Simulation summary

1. (2×1)-reconstructed Si(100) surface with each dimer atom capped by a single Cl, etch step (*Si)2(*SiCl)Si• + PF5(g) → (*Si)2(*SiCl)SiF + PF4(g) (the dangling bond taking F from PF5), supercell cross-section 1.18 nm²: transition-state theory on HSE06-D3(BJ)//r²SCAN+rVV10 with a ωB97M-V cluster correction (remark: r2SCAN+rVV10 missed its lab check on barriers; semilocal DFT tends to lower or remove radicals' barriers) log₁₀ of the barrier-crossing rate (s⁻¹ per free site) from the gas phase at 25 °C and 1 Torr -14.4, log₁₀ of the barrier-crossing rate (s⁻¹ per free site) from the gas phase at 250 °C and 1 Torr -7.0, log₁₀ of the barrier-crossing rate (s⁻¹ per free site) from the gas phase at 600 °C and 1 Torr -2.8, log10(k/s⁻¹) for barrier crossing from the adsorbed state at 25 °C -7.1, log10(k/s⁻¹) for barrier crossing from the adsorbed state at 250 °C 1.6, log10(k/s⁻¹) for barrier crossing from the adsorbed state at 600 °C 6.2
2. α-cristobalite SiO2(101) terminated by 4.9 non-geminal single silanol groups per nm², reaction O-Ni(C5H5)* + H2S → O-Ni(SH)* + CpH (co-reactant's ligand exchange; following O-H* + NiCp2 → O-Ni(C5H5)* + CpH; the grafted Ni is bonded to one O of the surface), periodic surface cell, 1.63 nm²: transition-state theory on r²SCAN+rVV10 (remark: this method missed its lab check on barriers; a spin crossing wasn't calculated; the products lie above the transition state) log10 r (r in s⁻¹ per free site), from the gas phase at 1 Torr and 100 °C -3.7, log10 r (r in s⁻¹ per free site), from the gas phase at 1 Torr and 200 °C -2.7, log10 r (r in s⁻¹ per free site), from the gas phase at 1 Torr and 300 °C -2.0, log10 r (r in s⁻¹ per free site), from the gas phase at 1 Torr and 400 °C -1.5, log10(k/s⁻¹) from the adsorbed state at 100 °C 0.9, log10(k/s⁻¹) from the adsorbed state at 200 °C 3.4
3. Ge(110) with a monolayer of H (one on each outermost Ge atom), etch step (*Ge)(*GeH)2Ge• + COF2(g) → (*Ge)(*GeH)2GeF + COF(g) (the dangling bond taking F from COF2), supercell cross-section 1.36 nm²: transition-state theory on r²SCAN+rVV10 (remark: this method missed its lab check on barriers; semilocal DFT tends to lower or remove radicals' barriers) log₁₀ of the barrier-crossing rate (s⁻¹ per free site) from the gas phase at 25 °C and 1 Torr -14.7, log₁₀ of the barrier-crossing rate (s⁻¹ per free site) from the gas phase at 250 °C and 1 Torr -7.1, log₁₀ of the barrier-crossing rate (s⁻¹ per free site) from the gas phase at 600 °C and 1 Torr -2.8, log10(k/s⁻¹) for barrier crossing from the adsorbed state at 25 °C -6.9, log10(k/s⁻¹) for barrier crossing from the adsorbed state at 250 °C 1.6